Q: What does r²SCAN+rVV10 give for C16H20MnN10O4S2 in P-1?
A: The nearest neighbours (C–S) is 1.63 Å and the nearest neighbours (Mn–N) is 2.15 Å.

Q: What does r2SCAN meta-GGA give for ZrIn2Ga in I4/mmm?
A: The nearest neighbours (In–In) is 2.90 Å and the nearest neighbours (Zr–Ga) is 2.90 Å.

Task: estimate the r2SCAN meta-GGA result for Sc4Ru2CuGa in R-3m.
Answer: nearest neighbours (Sc–Cu) 2.75 Å, nearest neighbours (Sc–Ru) 2.78 Å and nearest neighbours (Sc–Ga) 2.82 Å

Task: estimate the r2SCAN meta-GGA result for LaScPd2Ga2 in P-3m1.
Answer: nearest neighbours (Pd–Ga) 2.57 Å, nearest neighbours (Sc–Ga) 2.92 Å and nearest neighbours (La–Pd) 3.33 Å

Task: estimate the r2SCAN meta-GGA result for SrNiAl9 in P6_3/mmc.
Answer: nearest neighbours (Ni–Al) 2.47 Å and nearest neighbours (Sr–Al) 3.35 Å

Task: estimate the r2SCAN meta-GGA result for MgMnRh2C in P4/mmm.
Answer: nearest neighbours (Mn–C) 1.98 Å, nearest neighbours (Rh–C) 2.03 Å and nearest neighbours (Mg–Rh) 2.83 Å

Task: estimate the r2SCAN meta-GGA result for ZrCu4Al8 in I4/mmm.
Answer: nearest neighbours (Cu–Al) 2.52 Å and nearest neighbours (Zr–Al) 2.98 Å

Q: What does r²SCAN+rVV10 give for InNpI4 in C2/c?
A: The nearest neighbours (Np–I) is 3.07 Å and the nearest neighbours (In–I) is 3.42 Å.

Q: What does r2SCAN meta-GGA give for HfNi4Si2 in P4_2/mnm?
A: The nearest neighbours (Ni–Si) is 2.28 Å and the nearest neighbours (Hf–Si) is 2.74 Å.

Task: estimate the r2SCAN meta-GGA result for Rb2K2V2O7 in C2/m.
Answer: nearest neighbours (V–O) 1.68 Å, nearest neighbours (K–O) 2.62 Å and nearest neighbours (Rb–O) 2.86 Å

Task: estimate the r²SCAN+rVV10 result for Cs2Sr2SbP in P4mm.
Answer: nearest neighbours (Sr–P) 3.07 Å, nearest neighbours (Sr–Sb) 3.29 Å, nearest neighbours (Cs–Sb) 3.67 Å and nearest neighbours (Cs–P) 3.71 Å

Q: What does r2SCAN meta-GGA give for Ti5Ga2Sb2 in Cmce?
A: The nearest neighbours (Ga–Ga) is 2.59 Å, the nearest neighbours (Ti–Ga) is 2.61 Å and the nearest neighbours (Ti–Sb) is 2.79 Å.

Task: estimate the r2SCAN meta-GGA result for YRu2SiP in I4mm.
Answer: nearest neighbours (Ru–P) 2.33 Å, nearest neighbours (Ru–Si) 2.37 Å and nearest neighbours (Y–Ru) 3.11 Å

Task: estimate the r2SCAN meta-GGA result for Ag2ZnAl3 in P63/mmc.
Answer: nearest neighbours (Zn–Al) 2.70 Å and nearest neighbours (Ag–Al) 2.78 Å

Task: estimate the r2SCAN meta-GGA result for NiPd6Cu2 in Fmmm.
Answer: nearest neighbours (Ni–Pd) 2.59 Å and nearest neighbours (Pd–Cu) 2.60 Å

Task: estimate the r²SCAN+rVV10 result for C4S3Cl4 in P-1.
Answer: nearest neighbours (C–C) 1.38 Å, nearest neighbours (C–Cl) 1.69 Å, nearest neighbours (C–S) 1.73 Å and nearest neighbours (S–Cl) 2.07 Å